Calculated properties

| Formula | Space group | Case | Method | Result |
|---|---|---|---|---|
| NaLaZr2O6 | Imm2, orthorhombic | +3.6% biaxial strain in the (001) plane | LDA | calculated band gap 3.44 eV |
| zinc telluride | F-43m, cubic | +1.6% biaxial strain in the (001) plane, other dimensions held | PBEsol | strain energy 4.417 meV per atom; mean biaxial stress (tension positive) 1.653 GPa |